First-principles data

rVV10 gives CSbO3 [R-3m, #166] a lowest optical phonon at the zone centre (negative if imaginary) of -115.8 cm⁻¹. HSE gives Y4PdZn [P4/mmm, #123] a lowest optical phonon at the zone centre (negative if imaginary) of 56.86 cm⁻¹. r²SCAN predicts that YPd2Al [P63/mmc, #194] (applied [11-20]–[1-100] shear of +2.25%) has a lowest optical phonon at the zone centre (negative if imaginary) of 74.27 cm⁻¹. GGA-PBEsol predicts that MoAu [Cmme, #67] has a lowest optical phonon at the zone centre (negative if imaginary) of -43.35 cm⁻¹.